the Σ19 (532)[-111] symmetric tilt grain boundary in bcc Ta was studied in r2SCAN (remark: may depend on the cell's size), where its shortest Ta-Ta distance equals 2.63 Å.